Calculated properties

1. BaCaBeSb2 (barium calcium beryllium antimonide) in Cmc21, No. 36, +1.6% biaxial strain parallel to (100), zero out-of-plane strain: PET-OMat-S (machine-learned potential) elastic strain energy 3.715 meV atom⁻¹, average in-plane stress (tensile positive) 1.200 GPa